Calculated properties

Compound; Space group; Case; Theory; Calculated band gap [eV]; experimental value
rock-salt CdS; Fm-3m; -0.5% uniaxial strain along [110]; GW (G0W0@r2SCAN); 1.2; unstrained CdS (wurtzite, P63mc): band gap = 2.42 eV (at Γ)
TiSn2; Fddd; -; PBEsol; 0.0; -